Calculated properties

Au/Co(0001) (single adatom, 1.5% biaxial tensile strain); RPBE; distance to the nearest Co atom (at its lowest site): 2.60 Å; height above the clean surface's outermost atom (at its lowest site): 2.14 Å; Bader charge (at its lowest site): -0.35 e; magnitude of its Hirshfeld spin moment (at its lowest site): 0.11 μB; energy in the hcp hollow less that in the fcc hollow: -0.033 eV